Simulation summary

[PBE+D3(BJ)] InGaSe₂ (space group #186), ultrathin sheet, 3-layer: nearest-neighbor distance averaged over all atoms = 2.571 Å, height difference Δz between the highest and lowest atoms = 21.51 Å, average spacing between neighboring layers = 8.194 Å
[DFT-PBE] Ge₄Te₃Se, ultrathin sheet: nearest-neighbor distance averaged over all atoms = 2.656 Å, height difference Δz between the highest and lowest atoms = 3.082 Å, lattice constant a = 8.364 Å, b lattice parameter = 8.707 Å, avg. distance from Se to its 3 NNs = 2.607 Å, avg. distance from Te to its 3 NNs = 2.835 Å
[DFT-r2SCAN] Ti₂SiGe (space group #12), (100) slab, t_film = 8.7 Å: nearest-neighbor distance averaged over all atoms = 2.625 Å, film thickness (nucleus to nucleus) = 6.781 Å, minimum interatomic distance = 2.609 Å
[DFT-PBE] BaMg₂N₂, (110) thin film, ~11 Å thick, indexed on the ordered crystal's axes, outermost Ba replaced by Ca: nearest-neighbor distance averaged over all atoms = 2.136 Å, height difference Δz between the highest and lowest atoms = 8.400 Å, nearest-neighbour distance from a substitution site to the rest of the slab = 2.321 Å